Crystal; Symmetry; System; Theory; Remark; Quadrupolar coupling constant of ruthenium-101 [MHz]
rutile TiO2; P42/mnm; Ru on Ti's site, charge +2, spin 1, about C2 symmetry, nucleus: Ru with 6 O at 1.80 to 2.07 Å, part of the defect and with the most spin; r2SCAN on HSE06 geometries; not checked against measurements; 129
tetragonal SrTiO3; I4/mcm; Ru on Ti's site, charge 0, spin 1, about C1 symmetry, nucleus: Ru with 6 O at 1.90 to 2.01 Å, part of the defect and with the most spin; DD-PBE0 on HSE06 geometries; "not checked against measurements; some of the distortion may be the host's own"; 111